DFT results

Compound & System & Method & Remark & QCC C_Q for Zn-67 [MHz] & Asymmetry ηQ of the quadrupole coupling tensor \\
\hline
amorphous InGaZnO4 of low density (5.53 g/cm³) & Zn atom (bonded to 5 O; 2.62 Å from the defect) at interstitial H (charge -1; as H on metal; nearest metals Zn at 1.6 Å, Zn at 2.0 Å, Zn at 2.6 Å, Ga at 3.1 Å and Ga at 3.2 Å) & r2SCAN & such values missed their lab check; a learned potential made the glass; usually not the lowest form at this charge & -25.4 & 0.51 \\